Computed values

Q: What does RPBE//rev-vdW-DF2 give for the CoCl adsorbate on the CoSi(100) slab with mixed Co–Si termination and a pre-existing I adlayer of 5.1 atoms/nm² (slab area 1.17 × 10⁻¹⁴ cm² per cell) (remark: the same calculation in rev-vdW-DF2 missed its lab check on clean surfaces; the search may have missed a lower arrangement of the layer)?
A: The E_f [reference phases: Co(s), HCl(g), H2(g)] is 0.37 eV and the change in E_ads with respect to the pristine surface (positive = less strongly bound) is 0.95 eV.

Q: What does rev-vdW-DF2 give for one Pb atom adsorbed on bare β-Mo2N-type tetragonal W2N(001) (remark: the same calculation in r2SCAN+rVV10 missed its lab check on barriers; the surface is metastable, as it has a lower form)?
A: The Ea for hopping along the fast-diffusion direction is 0.976 eV.

Q: What does DFT-r2SCAN give for cleavage on the (10-10) plane of TiB2 (P6/mmm) (AlB2-type structure, cut between atomic planes 0.87 Å apart, with B outermost on one side and Ti on the other) (remark: r2SCAN probably overstates the clean faces' magnetism)?
A: The largest magnetic moment on any atom after complete rigid separation is 0.36 μ_B.

Q: What does ωB97X-D3(BJ) give for the homogeneous gas reaction in which Ni(CH2CHCH2)2 and GeH4 swap ligands to yield NiH(CH2CHCH2) and GeH3CH2CHCH2?
A: The activation entropy at 298 K and 1 bar relative to the separated reactants on the singlet surface is -147.8 J/(mol K) and the zero-point energy of the singlet transition state relative to the separated reactants is 8.6 kJ mol⁻¹.

Q: What does PW6B95-D3(BJ)//ωB97X-D3(BJ) give for the protonolysis reaction MoOCl3F(g) + HF(g) → MoOCl2F2(g) + HCl(g) (remark: the same calculation in ωB97M-V missed its lab check on activation energies)?
A: The activation enthalpy ΔH‡ at 298 K for the singlet pathway from isolated reactants is 28.1 kJ mol⁻¹.

Task: estimate the DFT-HSE06 result for a Bi-for-Al substitution in rhombohedral perovskite LaAlO3 (N↑ − N↓ equivalent to 0 μB at q = +2 and 1 μB at q = +1) (remark: one charge is never the lowest (negative U); such values missed their lab check).
Answer: PL band width W(0 K) for electron capture by the +2 state 0.75 eV and luminescence band width at 0 K for capture of a hole by the defect with charge +1 0.65 eV

Q: What does DFT-HSE06 give for an O-for-N substitution paired with a vacant N site in β-Si3N4 (on N bonded to 3 Si at 1.73 Å on average and N bonded to 3 Si at 1.74 Å on average, magnetization 0 μB per cell at charge +2 and 1 μB per cell at charge +1, not the lowest-energy form at charge +1) (remark: one charge is never the lowest (negative U); the pair isn't bound at some charges; such energies were too low in their lab check)?
A: The vertical luminescence energy for conduction-band electron capture, initial defect charge +2 is 1.76 eV, the vertical optical transition energy for electron ionization at q = +1 is 3.59 eV, the Eem for hole capture at q = +1 (vertical, if radiative) is 2.18 eV and the vertical absorption energy for exciting a valence band electron to the defect at charge +2 is 4.01 eV.

Q: What does harmonic transition-state theory on RPBE//rev-vdW-DF2 give for the reaction MoCp(CO)2(NO)* → MoCp(CO)2* + NO* on Mo(110) precovered with 11.4 O per nm² (slab area 1.75 × 10⁻¹⁴ cm² per cell) (remark: the layer rearranges into a higher form than its reference, and a lower one may exist; the layer has a lower arrangement that the search missed; may be too fast, as any rise to the separated fragments isn't counted)?
A: The log10 k_fwd (s⁻¹) at 200 °C is 5.4, the log10 k_fwd (s⁻¹) at 300 °C is 6.9 and the log10 k_fwd (s⁻¹) at 400 °C is 7.9.

Q: What does HSE06 ΔSCF on r²SCAN+rVV10 geometries give for an N atom (in C8H17FeN2; bonded to 2 C and Fe; accepting an H bond from O; one of 2 alike) of the adsorbed product of the step O-H* + Fe(iPr-amd)2 → O-Fe(iPr-amd)* + HiPr-amd (iPr-amd = N,N'-diisopropylacetamidinato) on α-cristobalite SiO2 (101) with silanol number αOH = 4.9 nm⁻² (single silanols) (surface coverage 0.61 nm⁻²) (remark: not checked against measurements; the product may have lower forms; less sure, as electrons probably drifted into a level that the hole pulls down)?
A: The EB(N 1s) − EB(N 1s of N bonded to 3 H in gas-phase NH3) is -2.35 eV.

Task: estimate the DFT-r2SCAN result for an In atom (bonded to 6 O; 3.43 Å from the defect) at an O vacancy holding two H (charge 0; as two H on metals; the missing O was bonded to 1 In and 2 Ga; nearest metals Ga at 2.0 Å, Ga at 2.1 Å, In at 2.4 Å, In at 2.9 Å and Ga at 3.6 Å) in amorphous indium-gallium oxide (2:1 In:Ga) (remark: not checked against measurements; a learned potential made the glass; with the core hole its sign may differ).
Answer: In 1s binding energy shift in the initial-state approximation, relative to the In mean in the pristine film 0.28 eV and initial-state In 1s core-level shift (CLS) from the same atom's binding energy in the pristine structure 0.03 eV

Q: What does DFT-r2SCAN give for Ge substituting for Al at the Σ3 (112)[1-10] symmetric tilt grain boundary in CsCl-type RhAl (substituting on the most compressed Al site, one solute atom per 0.87 nm²) (remark: not checked against measurements)?
A: The ΔE_seg from a substitutional site in bulk RhAl (negative = attractive) is -0.27 eV.

Task: estimate the r²SCAN + T-matrix result for Cr on Ga's site in zinc-blende GaAs (F-43m) (charge -1, 4 unpaired electrons) (remark: not checked against measurements; the defect's scattering is probably a little low; a charged defect's resonance can depend on the cell's size; leaves out scattering by the defect's spin or reorientation; rough, as its electronic state depends on the k-points; sensitive to a small gap between the defect's levels).
Answer: lowest-lying phonon scattering resonance frequency, phase-shift derived, sharp or broad 0.99 THz

Task: estimate the DD-r²SCAN result for a S-for-O substitution paired with a Sc-for-Hf substitution in baddeleyite-type HfO2 (ground-state configuration in each charge state) (remark: not checked against measurements).
Answer: lowest eigenvalue of the elastic dipole tensor in charge state +1, with the Fermi level at the VBM (positive for lattice expansion) 2.9 eV, P2 (principal elastic dipole components ordered P1 ≤ P2 ≤ P3, positive = expansive), q = +1, EF = E_VBM 10.8 eV and maximum principal elastic dipole, charge +1, EF − E_VBM = 0 (positive for expansion) 15.5 eV

Q: What does DFT-r2SCAN give for Cr on Zn's site in zinc-blende ZnS (F-43m) (net spin 4 μB at charge 0 and 5 μB at charge -1)?
A: The mass-weighted atomic displacement between the relaxed 0 and -1 charge states is 2.24 amu^½ Å and the ΔR_max between charge states 0 and -1 is 0.09 Å.

Q: What does r²SCAN on HSE06 geometries give for Ni in an interstitial position in alpha-Al2O3 (R-3c) (charge +1, spin 1/2, about Ci symmetry, nucleus: Al with 6 O at 1.83 to 2.03 Å, 2.81 Å from the atom with the most spin, mean of 2 alike)?
A: The quadrupole coupling constant CQ(²⁷Al) is 1.90 MHz and the Voronoi atomic spin population ρ is -0.001 electrons.

Q: What does HISS give for a Si dangling-bond trap with three C back-bonds near the nitridated SiO2/4H-SiC interface on the polar faces (0.7 Å into the 4H-SiC from interface 1, the Si face, (0001), of 4H-SiC against nitrided SiO2, total charge 0, reaction: Si• + HCl → Si-Cl + H) (remark: one path at one site in one model; not checked against measurements)?
A: The IS energy referenced to the separated reactants, neutral dangling bond and gas-phase HCl is 0.96 eV, the saddle-point energy relative to the neutral dangling bond and HCl at infinite separation is 1.21 eV, the final-state energy on the reaction path, measured from the unreacted neutral dangling bond and isolated HCl is 0.44 eV and the ΔE(∞), reactants and products each at infinite separation is 0.26 eV.

Q: What does rev-vdW-DF2 give for gaseous Cu3(C5BrF6N2)3 (C5BrF6N2 has SMILES FC(F)(F)c1n[n-]c(C(F)(F)F)c1Br) (from the P21/c crystal, 8 f.u. per primitive cell, disorder replaced by an ordered model)?
A: The dipole moment is 0.08 D and the average copper–nitrogen bond length is 1.855 Å.

Task: estimate the DFT-r2SCAN result for amorphous indium gallium oxide (1:1 In:Ga) with one O replaced by F (charge state +1, fluoride ion, F–In bond lengths 2.12 and 2.15 Å) (remark: a learned potential made the glass).
Answer: highest harmonic LVM wavenumber of the defect in a rigid host 378 cm⁻¹ and Bader partial charge on that fluorine -0.77 e

Task: estimate the HISS result for a C-for-O substitution paired with H in an interstitial position in ordered Hf0.5Zr0.5O2 (Pc) (O site, 2 Hf + 2 Zr neighbours at a mean 2.19 Å, net moment 1 μB at charge -2 and 0 μB at charge -3, metastable form at charge -2) (remark: one charge is never the lowest (negative U); this method missed its lab check).
Answer: (-2/-3) triple acceptor level above the valence band 3.65 eV and (-2/-3) triple acceptor level below the conduction band 2.84 eV

Task: estimate the r²SCAN with semicore states result for an O atom (bonded to 2 In and 2 Zn at 1.99 to 2.25 Å) in amorphous indium-zinc oxide (2:1 In:Zn) (melt-quench model no. 8, without defects) (remark: such values missed their lab check; a learned potential made the glass).
Answer: ¹⁷O quadrupolar coupling constant C_Q 4.53 MHz

Q: What does r²SCAN+rVV10//rev-vdW-DF2 give for H2O2 adsorbed on the Co(0001) surface (remark: the same calculation in rev-vdW-DF2 missed its lab check on binding energies; some starts fell apart, so it may be short-lived)?
A: The harmonic Gibbs free energy of adsorption at 10 Pa and 200 °C is 0.41 eV, the harmonic Gibbs free energy of adsorption at 10 Pa and 300 °C is 0.63 eV and the harmonic Gibbs free energy of adsorption at 10 Pa and 400 °C is 0.85 eV.

Q: What does RPBE on r²SCAN geometries give for La diffusing by the vacancy mechanism in ScAl (Pm-3m) (solute La substituted for Al plus an Al vacancy as the starting pair, whose minimum-energy configuration has La on the Sc site, rich conditions bounded by the pure elements or by vacancies forming spontaneously, ignoring competing phases) (remark: the same calculation in r2SCAN missed its lab check; the whole cell distorts, so it may depend on the cell's size; may not be converged with the cell's size; an upper bound; diffusion in real samples may be far faster)?
A: The Q with thermal equilibrium vacancies (Sc-rich limit) is 2.05 eV and the Q with thermal equilibrium vacancies (Al-rich limit) is 2.91 eV.

Task: estimate the DFT-r2SCAN result for amorphous ZrO2 with one added Sn atom (in the +4 charge state, mean over the most stable site of each cell) (remark: this method missed its lab check; a learned potential made the glass).
Answer: distance from Sn to its nearest neighbor 2.01 Å

Task: estimate the r²SCAN on HSE06 geometries result for an Ir-for-Ga substitution in wurtzite GaN (P63mc) (charge 0, spin 1, about Cs symmetry, nucleus: Ir with 4 N at 2.02 to 2.13 Å, part of the defect and with the most spin).
Answer: Voronoi atomic spin population ρ 1.196 electrons

Task: estimate the rev-vdW-DF2 result for the reaction 2 Mo(CO)6(g) + 3/2 (CH3)2NNH2(g) → Mo2N(s) + 3/2 HN(CH3)2(g) + 12 CO(g) + 1/2 NH3(g) (remark: this method missed its lab check, putting depositions too far uphill).
Answer: electronic contribution to the reaction energy 7.61 eV, Gibbs free energy change at 200 °C for gaseous reactants and products each at 1 bar -0.38 eV, Gibbs free energy change at 300 °C for gaseous reactants and products each at 1 bar -1.89 eV and Gibbs free energy change at 400 °C for gaseous reactants and products each at 1 bar -3.38 eV

Q: What does RPBE ΔSCF on r²SCAN+rVV10 geometries give for a surface W atom (bonded to H and 10 W, and to C of the adsorbate; level with the adsorbate-free surface's top heavy atom; one of 4 alike) beside the adsorbed product of the step ZnEt* → Zn* + Et* (earlier: ZnEt2 dissociates at its bond to Et) on adsorbate-free W (110) facet (surface coverage 0.88 nm⁻²) (remark: its lab check passed, but had no case like this; the product may have lower forms)?
A: The W 4f7/2 BE (vs. EF, one-point calibration to experiment) is 31.23 eV and the W 4f7/2 BE shift from the substrate signal is -0.16 eV.

Task: estimate the DD-r²SCAN result for a Mg-for-Si substitution paired with a P-for-C substitution in 4H-SiC (on the quasi-cubic site of C and the quasi-cubic site of Si, net spin 3 μB at charge +2 and 2 μB at charge +1) (remark: the spin is unsure).
Answer: (+2/+1) double donor level above the valence band 0.22 eV and (+2/+1) double donor level below the conduction band 3.28 eV

Task: estimate the r²SCAN+rVV10//rev-vdW-DF2 result for the breakdown of surface-bound SiH3SiHSiH3 to adsorbed SiH3SiH and SiH3 fragments on (010)-oriented ScSi (Sc/Si surface termination, unit cell edges c < a < b) (remark: the same calculation in rev-vdW-DF2 missed its lab check).
Answer: energy barrier for the surface reaction from the adsorbed initial state 0.31 eV

Q: What does DFT-r2SCAN give for an O atom (neighbours Ga at 1.77 Å (which has 4 O), Ga at 1.78 Å (4 O); 1.89 Å from the defect) at an O vacancy (charge +2; the missing O was bonded to 3 Ga; nearest metals Ga at 2.4 Å, Ga at 2.7 Å, Ga at 2.8 Å, Ga at 3.0 Å and Ga at 3.0 Å) in amorphous Ga2O3 (a-Ga2O3) (remark: not checked against measurements; a learned potential made the glass; without the cell's charged background, about 0.2 eV higher per unit of positive charge; with the core hole its sign may differ)?
A: The O 1s binding energy shift in the initial-state approximation, relative to the O mean in the pristine film is -1.14 eV and the initial-state O 1s core-level shift (CLS) from the same atom's binding energy in the pristine structure is -0.73 eV.

Task: estimate the r²SCAN+rVV10 result for the band of the Si-H stretch of SiH bonded to three Si (one mode per cell) beside the reacting site before the step H2O(g) → OH* + H* (at the two atoms of one dimer (bare Si and bare Ge)) on otherwise hydrogen-saturated 2×1 silicon (001) surface (computational cell 2.4 nm² in area).
Answer: mean length of the bonds involved in the stretch 1.493 Å and longitudinal Cartesian force constant between the bonded atoms 16.1 eV/Å²

Task: estimate the HSE06 on r²SCAN+rVV10 geometries result for barium-doped ZrO2, antipolar orthorhombic phase (Pbca), 6.25% of cation sites doped, 3.12% of oxygen sites vacant as compensation (lattice-matched to the polar phase's (001) plane under +2% biaxial strain, own minimum-energy orientation, cation disorder from a single Zr30Ba2O62 SQS) (remark: not checked against measurements).
Answer: highest occupied state relative to that of the polar Pca2_1 film (anion alignment) -0.15 eV and ΔEC relative to the polar Pca21 film (aligned at the anions) 0.04 eV

Q: What does DFT-HSE06 give for an As vacancy near the pseudomorphic Al0.25Ga0.75As/GaAs(001) interface (6.4 Å inside the GaAs layer from interface no. 1, 4-fold Ga coordination) (remark: one site in one model; this method missed its lab check)?
A: The Fermi level position above the GaAs VBM where the stable charge state changes between +1 and -1 is 0.67 eV, the energy from the +1/-1 defect transition level up to the GaAs CBM is 0.57 eV, the Fermi level position above the Al0.25Ga0.75As VBM where the stable charge state changes between +1 and -1 is 0.81 eV and the energy from the +1/-1 defect transition level up to the Al0.25Ga0.75As CBM is 0.76 eV.